Calculated properties

We ran optB86b-vdW on an α-In₂Se₃-like In₂S₃ homobilayer in AbBcA BaCcB registry (bottom layer tetrahedral side down, top layer tetrahedral side up) (out-of-plane pressure of 2 GPa, stacking labeled bottom to top, anions in uppercase) (remark: not checked against measurements; a layer's own planes slip at some shifts, so it may keep its form only by symmetry) and found that its distance from the top atomic plane of the lower layer to the bottom atomic plane of the upper layer is 2.625 Å, its electrostatic potential jump from the vacuum below to the vacuum above is 18.7 mV, its rigid-layer shear (C) mode frequency is 21.8 cm-1, its wavenumber of the rigid-layer breathing mode is 37.0 cm-1 and its electrostatic potential offset Δφ of the upper layer relative to the lower (averaged over atomic positions) is 18.1 mV. When the N_O–W_In complex in monoclinic indium gallium zinc oxide (InGaZnO₄) (space group #10) (Ga and Zn ordered in rows, charge +1, spin 1/2, on the In site with 6 O at a mean 2.19 Å and the O site with 1 Ga and 3 In at a mean 2.15 Å, about Cs symmetry, nucleus: O with 1 Ga at 1.96 Å and 3 In at 2.18 to 2.22 Å, 4.09 Å from the atom with the most spin, mean of 2 alike) is calculated with DD-PBE0 on HSE06 geometries (remark: sensitive to the k-mesh), the isotropic hyperfine parameter a for ¹⁷O is -7.24 MHz, the axial component of the ¹⁷O hyperfine tensor, (A∥ − A_iso)/2 is -1.20 MHz, the C_Q(¹⁷O) is -1.53 MHz and the atomic spin population (Voronoi partitioning) is 0.007 electrons. When the reaction SiI* → I* + Si* on Si/Ti-terminated C54-TiSi2(131) (axes a < b < c) is calculated with optB88-vdW//rev-vdW-DF2 (remark: not checked against measurements), the reaction energy for separately adsorbed reactants and products is -0.56 eV. When the product complex of the gas-phase reaction Ru(dmpd)2 + SiH(NH2)3 → RuH(dmpd) + Si(NH2)3(CH(C(CH2)(CH3))2) (singlet; second reactant: a molecular model of a hydride on nitride; surface modeled: silicon nitride; dmpd: 2,4-dimethylpentadienyl) is calculated with PW6B95-D3(BJ)//ωB97X-D3(BJ) (remark: not checked against measurements), the enthalpy relative to the separated reactants at 298 K is 9.7 kJ mol⁻¹. We ran HISS on P substituting for the Si of a Si dangling bond back-bonded to two N and one O, near the Si₂N₂O/Si(001) interface (3.4 Å from interface 2 on the amorphous Si₂N₂O side) (remark: one site in one model; shallow levels aren't counted) and found that its stable charge state throughout the Si band gap is 0.00 e. We ran r2SCAN on interstitial H near the interface of HfO2 on Ge(001) (3.9 Å into the Ge from interface 1, the upper (001) face of Ge against HfO2, bonded to 1 Ge at charge +1, bonded to 1 Ge at charge -1) (remark: one site in one model; shallow levels aren't counted; includes a wider rearrangement of the stack; its depth differs with its charge) and found that its stable charge state throughout the Ge band gap is 1 e. We ran r2SCAN on interstitial Be at the Ga core of the 30° Shockley partial in cubic gallium(III) antimonide (GaSb) (space group #216) (Burgers vector 1/6⟨112⟩, line along ⟨110⟩, glide plane (111), core structure: glide set, with its core atoms paired along the line, one defect per 17.3 Å of line) (remark: this method missed its lab check in Si) and found that its dislocation binding energy of the defect with charge 0, positive if attractive is 0.75 eV. We ran HSE06-D3//r²SCAN+rVV10 on trisilylamine adsorbed on fluorinated rutile TiO2(110), with 5.2 terminal F and 5.2 bridging F per nm² (coverage 0.87 per nm², reacted: split into Si3NH7F2 (with F2 from the surface, unbound) and H2 (unbound), 2 Si-H bonds opened and 1 H-H bond formed) (remark: not checked against measurements; electrons probably enter the slab's conduction band, so it's sensitive to the cell and method; depends on the slab's thickness; the surface is metastable, as it has a lower form; other products may be lower) and found that its adsorption energy of the reacted state relative to the gas-phase molecule (negative if exothermic) is -2.69 eV. When a Si atom (in Br3Si; bonded to 3 Br, and to O of the surface) of reacted SiBr4 (split into Br3Si (on Hf and O) and Br (on Hf)) on bare monoclinic HfO2(-111) (coverage 0.76 per nm²) is calculated with PBEsol ΔSCF on r²SCAN+rVV10 geometries (remark: not checked against measurements; other products may be lower), the ΔBE(Si 2p3/2) vs. gas-phase SiBr₄ (reference Si bonded to 4 Br) is -0.98 eV. We ran r²SCAN on HSE06 geometries on the B_Si–C_Si complex in 4H-carborundum (space group #186) (4H polytype, charge 0, spin 1/2, on the quasi-cubic site of Si and the quasi-cubic site of Si, about C1 symmetry, nucleus: Si with 4 C at 1.87 to 1.90 Å, 1.9 Å from the atom with the most spin) and found that its atomic spin population (Voronoi partitioning) is 0.003 electrons. When the aqueous ligand substitution [MoO(OH)₃(H₂O)] + C₅H₈O₂ → [MoO(C₅H₇O₂)(OH)₂(H₂O)] + H₂O (ligand, in any protonation state: acetylacetonate) is calculated with PBE0-D3(BJ)/SMD//B3LYP-D4 with 12 explicit outer waters (remark: not checked against measurements, and ωB97M-V/SMD's mean absolute error on binding constants is 2.5 log units), the log_10 K (25 °C) is 4.8. When the F_O–N_O complex in A-lanthanum(III) oxide (charge -1, spin 1/2, on the O site with 6 La at a mean 2.73 Å and the O site with 4 La at a mean 2.39 Å, about Cs symmetry, nucleus: F with 6 La at 2.73 to 2.87 Å and 5 O at 3.02 to 3.10 Å, part of the defect, 5.04 Å from the atom with the most spin) is calculated with HSE06 (remark: this charge is never the stable one; the defect's images may have set the spin's place; in a test radical the isotropic part was over 25% off the all-electron value), the ¹⁹F hyperfine A-tensor eigenvalue with the smallest absolute value is -2.79 MHz, the intermediate-magnitude principal value of the ¹⁹F hyperfine tensor is -3.15 MHz, the ¹⁹F principal hyperfine coupling constant (largest in magnitude) is 4.62 MHz and the core contribution to the ¹⁹F Fermi-contact hyperfine coupling is -0.21 MHz. We ran PBE0-D3(BJ) on r²SCAN+rVV10 geometries on the reaction Si-O + H2 → Si-H + H-O of one molecule with one Si-O bond in ZrSiO₄ glass (breaking one 1.67 Å bond picked to give a low-energy product, where the target Si has 4 bonds to O and the outgoing O has 1 to Si and 2 to Zr, the breaking one meeting the others at 98° and 105°) (remark: the same calculation in r2SCAN+rVV10 missed its lab check on reaction energies; a learned potential made the glass; the search is unsure in glasses with a metal) and found that its energy change on reaction, starting from the free gas and the gas-free glass (negative when favoured) is 0.37 eV. When the reaction Se-Se + H2 → Se-H + H-Se of one molecule with one Se-Se bond in As₂Se₃ glass (at one 2.37 Å bond picked for a low product, with the attacked Se bonded to 1 Se and 1 As, and the leaving Se to 1 Se and 1 As at an angle of 97° to the bond) is calculated with r²SCAN on r²SCAN+rVV10 geometries (remark: the same calculation in r2SCAN+rVV10 missed its lab check on reaction energies; a learned potential made the glass), the energy change on reaction, starting from the free gas and the gas-free glass (negative when favoured) is 0.10 eV. We ran DD-PBE0 on HSE06 geometries on the point defect Pt_C in cubic diamond (carbon) (charge -2, spin 1, about C3v symmetry, nucleus: C with 4 C at 1.51 to 1.56 Å, 3.86 Å from the atom with the most spin, mean of 3 alike) (remark: the ground state is unsure) and found that its isotropic HFCC for ¹³C is 7.64 MHz, its dipolar part of the ¹³C hyperfine interaction, (A∥ − A_iso)/2 is 0.65 MHz and its atomic spin population (Voronoi partitioning) is 0.009 electrons. We ran HSE06-D3(BJ)//r²SCAN+rVV10 on the reaction PH3(g) + Cl* → PH2* + HCl(g) (exchange with a surface group; the molecule's H atom bonds to the surface group's Cl atom, and the rest of the molecule stays on the surface) at a surface Ga atom on otherwise clean GaAs(001) with the α variant of the centred 4×4 reconstruction (H on a neighbouring As, middle dimer of its block, 1.28 nm² cell) (remark: not checked against measurements; the barrier may be largely the molecule's release from another site) and found that its ΔE‡ (from the adsorbed state) is 1.72 eV, its ΔE‡ measured from the infinitely separated reactants is 0.78 eV and its reverse activation energy from the adsorbed products is 0.12 eV. When an O atom (bonded to 2 In and 1 Zn; 3.26 Å from the defect) at an O vacancy (charge 0; the missing O was bonded to 3 In and 1 Zn; nearest metals In at 2.1 Å, In at 2.1 Å, Zn at 2.6 Å, In at 2.9 Å and Zn at 3.7 Å) in amorphous In-Ga-Zn oxide (In:Ga:Zn = 10:1:1) is calculated with LAK on r²SCAN geometries (remark: such values missed their lab check; a learned potential made the glass), the ¹⁷O QCC (C_Q) is -4.86 MHz. We ran r2SCAN on a Zn atom (bonded to 5 O; to 4 O without the defect; 3.72 Å from the defect) at an O vacancy (charge +2; the missing O was bonded to 2 Ga and 1 Zn; nearest metals Zn at 2.1 Å, Ga at 2.1 Å, Ga at 2.5 Å, Ga at 3.1 Å and Ga at 3.7 Å) in a-GaZnO (Ga:Zn = 1:1) (remark: not checked against measurements; a learned potential made the glass; includes a lasting rearrangement of the glass; without the cell's charged background, about 0.2 eV higher per unit of positive charge; with the core hole its sign may differ) and found that its Zn 1s BE shift (initial state only) vs. mean Zn BE of the defect-free film is 0.04 eV and its defect-induced initial-state shift in the Zn 1s binding energy of the same atom is -0.23 eV. When the dissociation of adsorbed SiBr₂I to adsorbed SiBrI and Br on Sc/Si-terminated ScSi(010) (unit cell with c < a < b) is calculated with RPBE//rev-vdW-DF2 (remark: not checked against measurements), the reaction energy for separately adsorbed reactants and products is -1.14 eV. When the reaction SbH3(g) → SbH2* + H* (dissociative adsorption) at the two atoms of the upper terrace's last dimer (bare Si and bare Si) on Si(001)-(2×1):H surface with SB steps of the rebonded type, bare only at the reaction site (periodic surface cell, 4.73 nm²) is calculated with r²SCAN+rVV10, the R(Sb-Si) in the transition-state geometry, new bond is 2.80 Å, the R(H-Si) in the transition-state geometry, new bond is 2.40 Å, the transition-state interatomic distance of the Sb–H bond broken in the reaction is 2.03 Å and the lower bound on the imaginary frequency of the transition state is 299 cm-1. When gaseous La(NMe2)2(OH) (name: bis(dimethylamido)(hydroxo)lanthanum) is calculated with ωB97M-V//ωB97X-D3(BJ), the cation relaxation energy (E_relaxed − E_neutral geometry) is -0.75 eV and the energy of the relaxed anion relative to the anion at the neutral geometry is -0.13 eV. When Ga₂SeTe₂ monolayer, α-In₂Se₃ structure, selenium-gallium-tellurium-gallium-tellurium from the bottom (polar AbBaC arrangement at its own equilibrium lattice, where the polar form has its tetrahedrally coordinated metal below) is calculated with r²SCAN+rVV10 (remark: not checked against measurements; rough, as the gap is nearly or fully closed; the gap closes away from the polar form, so it's sensitive to the k-mesh; the polar form is unstable), the relative energy with respect to the polar structure is 1.30 meV per 5-atom cell. We ran HISS on a V_N–H pair near the Si₃N₄/GaN heterointerface on the polar faces (a-Si₃N₄/GaN(0001̄) N-face, interface 2, 1.4 Å into the a-Si₃N₄) (remark: one site in one model; the passivant doesn't stay bonded at the defect; its depth differs with its charge; not checked against measurements) and found that its binding energy relative to an isolated H atom (positive if bound) with the Fermi level at the valence band maximum of GaN is 6.35 eV and its E_b vs. free H atom (E_F = E_v + E_g/2 in GaN, > 0 if bound) is 4.32 eV. We ran r²SCAN+rVV10 on rev-vdW-DF2 geometries on an ordered monolayer of the phosphonic acid C8H19O3P (R-PO(OH)2 → RPO3* + H2, R = octyl) on pristine (111) facet of Rh (Γ = 4.02 molecules nm⁻², 1/cell) (remark: not checked against measurements) and found that its average reaction energy per adsorbate (uncoated surface and gas as reference, negative = favourable) is -1.63 eV and its bare-substrate work function is 5.25 eV.